DFT results

crystal	space group	functional	calculated VBM–CBM gap [eV]
tetragonal LaZrSi	P4/nmm, no. 129	mBEEF	0.0
monoclinic ordered Ga₀.₂₅Al₀.₇₅P₀.₇₅As₀.₂₅	Pm, no. 6	r2SCAN+D3(BJ)	1.7